First-principles data

## CdZnSeTe (R3m)
PBE results
lattice parameter a: 4.368 Å
lattice parameter c: 21.36 Å
crystal density: 5.425 g/cm^3
average distance from each atom to its closest neighbor: 2.578 Å
shortest Se–neighbor distance in the first coordination shell: 2.479 Å
maximum distance from Se to its first-shell neighbors: 2.682 Å